According to r2SCAN, Sm2Te3 (Pnma) has an average volume per atom of 32.0 Å^3/atom. At the r2SCAN+rVV10 level, Pr5Ge2Te2 (Cmce) shows an average volume per atom of 29.3 Å^3/atom. According to r2SCAN, Mn6Fe7 (C2/m) has an average volume per atom of 12.6 Å^3/atom. According to r2SCAN, Ba3Sn2 (R-3) has an average volume per atom of 45.4 Å^3/atom.